Calculated properties

Crystal  Case  Functional  Remark  Result
a Ga vacancy with added H near the interface of SiO2 on the polar faces of GaN  3.3 Å into the GaN from interface 1, the Ga face, (0001), of GaN against SiO2  r2SCAN  one site in one model; one charge is only metastable; the defect moves or rebonds away from this site; a broken-symmetry spin state; the same calculation in HSE06 missed its lab check  thermodynamic charge transition level ε(+2/+1) referenced to the GaN valence band maximum -0.80 eV
gallium dangling bond bonded to three N with Mg substituted for the gallium atom, near the interface of Si3N4 on the polar faces of GaN  0.6 Å into the GaN from interface 1, the Ga face, (0001), of GaN against Si3N4  HSE06  one site in one model; one charge is only metastable; this method missed its lab check  thermodynamic charge transition level ε(0/-1) referenced to the GaN valence band maximum 3.47 eV